Calculated properties

Compound & Space group & System & Method & Remark & Result \\
\hline
MgZn5S5Se & P3m1 & Te substituting for Se, 1 in 4 & r2SCAN+D3(BJ)-ATM & - & substitution energy 1.02 eV \\
graphite (carbon) & No. 194 & Cl at a substitutional site (site 2 of 2), x_Cl = 2.78% & DFT-PBEsol & doubtful: the moment doesn't fit the electron count, so bands are partly filled on this k-mesh & total spin moment per cell 0.500 Bohr magnetons; largest atomic spin magnetic moment 0.046 Bohr magnetons \\
Nb4ZnAlC2 & P-6m2 & W substituting for Nb (site 1 of 2), 1 in 16 & r2SCAN+SOC & - & substitution energy 1.16 eV \\
tetragonal Y₃ScAg₂ & No. 123 & - & mBEEF & - & electronic density of states near the Fermi level (within about 0.2 eV) 0.988 states/eV per atom \\
BaGa4 & I4/mmm & Ca substituting for Ba, 1 in 5 & PET-MAD-S 1.6 (machine-learned potential) & - & substitution energy 0.63 eV \\
tetragonal FePt₂Au & No. 123 & (110) surface, slab thickness = 7.8 Å & DFT-PBEsol & - & magnetic moment per atom 0.96 μB per atom \\
trigonal Mg₆Pd₂Zn & No. 164 & Ag atom occupying a Mg lattice site (next to 3 Mg, 3 Pd and 1 Zn), site fraction 1/24 & MACE-MPA-0 (machine-learned potential) & doubtful: the cell, or its vacuum, may be too small for this result & substitution energy -0.07 eV \\
Mg4CuZn & I422 & (100) surface, 6.5 Å film & DFT-PBEsol & - & calculated VBM–CBM gap 0.00 eV \\
cubic RhAg₇ & No. 225 & neutral vacant Ag site (next to 12 Ag), 32-atom simulation cell & DFT-HSE06 & - & electronic density of states near the Fermi level (within about 0.4 eV) 0.316 states/eV per atom \\
monoclinic CdSnGe₂O₆ & No. 15 & (001) surface, slab thickness = 7.9 Å & DFT-r2SCAN & - & EA 3.77 eV \\
hexagonal Zr₂Co₁₂P₇ & No. 174 & Sc atom occupying a Zr lattice site (18-fold site), site fraction 1/4 & r2SCAN+rVV10 & - & electronic density of states near the Fermi level (within about 0.4 eV) 0.426 states/eV per atom; electron spin polarization in an energy window around E_F 14.16 %; total spin moment per cell 14.37 Bohr magnetons; largest atomic spin magnetic moment 1.273 Bohr magnetons \\
tetragonal CaMgLaAg & No. 99 & Cd atom occupying a Mg lattice site, site fraction 1/8 & DFT-HSE06 & - & electronic density of states near the Fermi level (within about 0.4 eV) 0.685 states/eV per atom \\
Ti₃Nb₃GeSi₂ & - & (10-10) film, thickness t ≈ 12 Å (ordered-cell indices), Sn substitution at the outermost Si sites & DFT-PBEsol & - & calculated VBM–CBM gap 0.00 eV \\
monoclinic Ca₂PtRhSi₂ & No. 11 & - & MACE-MPA-0 (machine-learned potential) & doubtful: it relaxed to a cell whose proportions differ from the given one's by over 8% & ΔH_f -0.83 eV/atom \\
trigonal Hf₃W₃C₄Si₂ & No. 156 & - & MACE-MPA-0 (machine-learned potential) & - & K_0 224 GPa \\
trigonal BaIrGaO₆ & No. 149 & (112̄0) surface, slab thickness = 10.4 Å & DFT-r2SCAN & - & EA 5.76 eV \\
tetragonal Sr₂AlO₃H & No. 107 & neutral vacant Sr site (next to 4 H and 5 O), 35-atom simulation cell & DFT-PBEsol & doubtful: the moment doesn't fit the electron count, so bands are partly filled on this k-mesh & total spin moment per cell 0.876 Bohr magnetons; largest atomic spin magnetic moment 0.107 Bohr magnetons \\
orthorhombic HfSn₂SiO₈ & No. 71 & (010) surface, slab thickness = 9.8 Å & DFT (LDA) & - & VBM depth below vacuum 6.86 eV \\
Zr2TiAu & P4/mmm & neutral Zr-on-Ti antisite, 32-atom cell & DFT-r2SCAN & - & average outward displacement of the defect's nearest neighbors 0.046 Å; largest atomic shift in the host crystal 0.077 Å \\
perovskite lanthanum lutetium oxide & - & Ti atom occupying a Lu lattice site, site fraction 1/8 & DFT-HSE06 & - & substitution energy 1.40 eV \\
tetragonal CaPt₄Ge₂ & No. 136 & (001) surface, slab thickness = 7.9 Å & DFT-HSE06 & doubtful: it includes the strain energy of another functional's geometry & surface energy σ 1.46 J m-2 \\
Tl2O6BrCl & R3m & - & DFT-r2SCAN & - & low-frequency dielectric constant 16.9 \\
RbAgBr3 & I4/m & neutral Rb vacancy, 30-atom cell & DFT-r2SCAN & - & electronic density of states near the Fermi level (within about 0.4 eV) 0.341 states/eV per atom \\
UO2 & Fm-3m & neutral O interstitial, 24-atom cell & DFT-PBEsol & - & largest atomic shift in the host crystal 0.128 Å \\